First-principles data

r2SCAN run on Ti6FeGe2 [P-62m] finished: Ti 3d projected DOS at the Fermi level (states/eV per Ti atom) = 0.86, Fe 3d projected DOS at the Fermi level (states/eV per Fe atom) = 0.75, Ge 4s projected DOS at the Fermi level (states/eV per Ge atom) = 0.005, Ge 4p projected DOS at the Fermi level (states/eV per Ge atom) = 0.13
r2SCAN run on LaZn2Al3 [C2/m, monoclinic] finished: La 5d projected DOS at the Fermi level (states/eV per La atom) = 0.51, La 4f projected DOS at the Fermi level (states/eV per La atom) = 0.10, Zn 3d projected DOS at the Fermi level (states/eV per Zn atom) = 0.011, Al 3p projected DOS at the Fermi level (states/eV per Al atom) = 0.23
r2SCAN run on Ca3Ni8Ga [R3m, rhombohedral] finished: Ca 3d projected DOS at the Fermi level (states/eV per Ca atom) = 0.12, Ni 3d projected DOS at the Fermi level (states/eV per Ni atom) = 0.65, Ga 4s projected DOS at the Fermi level (states/eV per Ga atom) = 0.024, Ga 4p projected DOS at the Fermi level (states/eV per Ga atom) = 0.25
r²SCAN+rVV10 run on TlSn2Br6 [C2/m] finished: Tl 6s projected DOS at the Fermi level (states/eV per Tl atom) = 0.004, Tl 6p projected DOS at the Fermi level (states/eV per Tl atom) = 0.008, Sn 5s projected DOS at the Fermi level (states/eV per Sn atom) = 0.19, Sn 5p projected DOS at the Fermi level (states/eV per Sn atom) = 0.080, Br 4p projected DOS at the Fermi level (states/eV per Br atom) = 0.10